Calculated properties

With r2SCAN meta-GGA, we obtain for SrCa₂Zn₆ (#191) a mean interband ε2 from 800 to 2500 nm of 23. Calculations on Nb4GaC2As (P-6m2) with r2SCAN meta-GGA yield a mean interband ε2 from 800 to 2500 nm of 36. Calculations on La₅Ge₂P₂ (#64) with r2SCAN+rVV10 yield a mean interband ε2 from 800 to 2500 nm of 20. With r2SCAN meta-GGA, we obtain for Ru2HfSb (P4/mmm) a mean interband ε2 from 800 to 2500 nm of 18. With r2SCAN meta-GGA, we obtain for La₂W₃Si₄ (#14) a mean interband ε2 from 800 to 2500 nm of 35. Calculations on Ti₂WIn (#123) with r2SCAN meta-GGA yield a mean interband ε2 from 800 to 2500 nm of 24. Calculations on Ta₃CrAl₂C₂ (#156) with r2SCAN meta-GGA yield a mean interband ε2 from 800 to 2500 nm of 31. Calculations on Sr₂Rh₅Si₄ (#69) with r2SCAN meta-GGA yield a mean interband ε2 from 800 to 2500 nm of 23.